Calculated properties

Task: estimate the DFT (LDA) result for the (10-17) surface of AgBi₂Te₄ in R-3m.
Answer: surface formation energy 0.3 J/m^2

Task: estimate the r2SCAN+rVV10 result for the (110) surface of RuOsTe₄ in P2₁2₁2₁.
Answer: surface formation energy 1.4 J/m^2

Q: What does r2SCAN+rVV10 give for the (0001) surface of BaHg₆In₁₄Se₁₄ in P-6?
A: The surface formation energy is 0.2 J/m^2.

Q: What does DFT-r2SCAN give for the (011) surface of YOF in Pnma?
A: The surface formation energy is 1.1 J/m^2.